DFT results

At the DFT (r2SCAN) level, orthorhombic Ga₅NiSiSr₂ [Pma2] shows a magnetization M of 0.00 Bohr magnetons per atom. According to hybrid DFT (HSE06), triclinic Al₅GeO₁₆SiV₃ [P1] has a HSE06 Young's modulus of 332 GPa, an elastic shear modulus μ at the HSE06 level of 131 GPa and a bulk modulus B of 234 GPa.